According to r2SCAN meta-GGA, shear displacement by [0001] across the (10-10) plane in BN in P6₃mc, no. 186 (interplanar spacing 1.47 Å at the slip plane) (remark: not checked against measurements; the true top may lie between two points; the crystal came apart on this path, so it's no barrier to slip) has an unstable stacking fault energy γ_usf with relaxation only normal to the slip plane of 8531 mJ/m², a position of the unstable stacking fault as a fraction of the slip vector (normal relaxation only) of 0.38 and a peak restoring shear stress from the GSFE curve, normal-only relaxation of 136.98 GPa.

According to r2SCAN meta-GGA, the H–B complex (Hᵢ–B(Si)) in alpha-quartz SiO₂ (charge 0, C1 symmetry, atom: the defect's H, with 1 O as neighbours) has a largest eigenvalue of the on-site force-constant matrix (all other atoms held fixed) of 48.3 eV/Å², an on-site force constant along the intermediate principal axis (all other atoms fixed) of 3.21 eV/Å², an on-site IFC (softest axis, other atoms fixed) of 0.56 eV/Å² and an E_ZP(H) − E_ZP(D) in the harmonic approximation of 86 meV.

According to r2SCAN+rVV10, the reaction [C4H9S]* + AlMe3 → Me* + [C4H9S]AlMe2 (AlMe3 = trimethylaluminium) at a full inhibitor layer of butanethiol (bound by BuSH → C4H9S* + ½ H2; 5.7 per nm²) on clean Ru(0001) (1.57 nm² supercell) (remark: not checked against measurements) has an E(adsorbed products) − E(separated reactants) of 0.98 eV and a ΔE_rxn (separated reactants → separated products) of 2.07 eV.

According to RPBE, W impurity at the Σ5 (310)[001] symmetric tilt grain boundary in face-centered cubic Ir (one segregated atom for every 0.94 nm² of boundary) (remark: the same calculation in r2SCAN missed its lab check) has a min E_seg vs. substitutional solute in bulk Ir (E_seg < 0: segregation favored) of -0.29 eV.

According to HSE06 on r2SCAN geometries, an O atom (bonded to 1 In and 3 Zn; 3.39 Å from the defect) at an O vacancy holding one H (charge -1; as H on metal; the missing O was bonded to 1 In and 3 Zn; nearest metals Zn at 2.0 Å, Zn at 2.1 Å, Zn at 2.4 Å, In at 2.5 Å and Zn at 3.1 Å) in indium zinc oxide (amorphous, 1 In per 3 Zn) (remark: such values missed their lab check; a learned potential made the glass; it may ionize in a larger cell; metals trap two of the electrons, and in HSE06 such forms are almost never as stable as charge +1; includes a lasting rearrangement of the glass) has an electric quadrupole coupling constant C_Q of the O-17 nucleus of 2.40 MHz.

According to ωB97M-V/SMD//B3LYP-D4 with 12 explicit outer waters and a learned potential's vibrations, the aqueous conversion of [In(C6H4NO2)(H2O)4]²⁺ (octahedral, singlet, ligand bound by 1 carboxyl O and 1 ring N) to [In(C6H4NO2)(H2O)5]²⁺ (capped octahedral, singlet, ligand bound by 1 carboxyl O and 1 ring N) (balanced by liquid water; ligand, in any protonation state: picolinate) (remark: not checked against measurements; unsure by about 10 kJ/mol) has a ΔG° at 25 °C of 16.0 kJ/mol.

According to r2SCAN meta-GGA, an In atom (bonded to 5 O; 3.85 Å from the defect) at an O vacancy holding one H (charge +1; as H on metal; the missing O was bonded to 1 Ga and 2 Zn; nearest metals Ga at 1.6 Å, Zn at 2.0 Å, Zn at 2.1 Å, Zn at 3.4 Å and Ga at 3.6 Å) in amorphous InGaZnO4 of low density (5.24 g/cm³) (remark: such values missed their lab check, which had only other elements; a learned potential made the glass) has a ¹¹⁵In NMR quadrupolar coupling parameter C_Q of 202 MHz and a η_Q of 0.21.

At the transition-state theory on optB88-vdW//r2SCAN+rVV10 level, the reaction MoO2Cl2 → MoO2Cl* + Cl* at a full inhibitor layer of trimethoxy(propyl)silane (bound by Si(nPr)(OMe)3 + H* → SiC5H13O2* + CH4O; 2.5 per nm²), less one molecule per cell, on amorphous HfO₂ surface bearing 6.7 OH groups per nm² (10 Pa gas pressure, 1.19 nm² cell) (remark: not checked against measurements; from a constrained structure, not a true saddle; one patch of a glass that a learned potential made; the product can fall back, so it assumes a further step that takes 1 s; with estimated vibrations) shows a log10(r_net / s⁻¹) per site at 250 °C, competing reactions neglected of -2.7, a log10(r_net / s⁻¹) per site at 400 °C, competing reactions neglected of -3.5 and a log10(r_net / s⁻¹) per site at 550 °C, competing reactions neglected of -5.3.